Simulation summary

1. Sn2GeSi9 [P3m1], Ga substituting for Ge, 1 in 4: HSE density of states within about 0.4 eV of the Fermi level 0.058 states/eV per atom
2. Ni9Sn2Sb [I4/mmm], neutral Ni vacancy (site 3 of 4), 48-atom cell, from the pure elements: r²SCAN formation energy 0.37 eV
3. Cr2Mn, slab cut parallel to the (0001) plane, around 12 Å thick, {111} surface in the parent cubic setting, substitutional V on the outermost Cr sites: HISS work function 3.40 eV
4. Pd2PtZn3Zr3 [P-62m, no. 189], (10-10) slab, t_film = 18.5 Å: r²SCAN work function 3.89 eV
5. ordered Ta0.5Nb0.5N [P-62m, no. 189], (10-10) slab, t_film = 10.3 Å: GGA-PBEsol density of states within about 0.2 eV of the Fermi level 0.443 states/eV per atom
6. Al2Cu2Ni [R3m, no. 160], neutral Cu antisite on the Al site (next to 6 Al and 6 Cu), 35-atom simulation cell: EV93 density of states within about 0.4 eV of the Fermi level 0.483 states/eV per atom
7. Cu2S2SiTe2Zn [Fmm2, no. 42]: r²SCAN lattice constant a 7.853 Å, lattice constant b 8.050 Å, lattice constant c 11.15 Å
8. CuY3 [P4/mmm, no. 123], (110) slab, t_film = 12.2 Å: LDA (VWN) (remark: doubtful: it includes the strain energy of another functional's geometry) surface energy 1.09 J/m²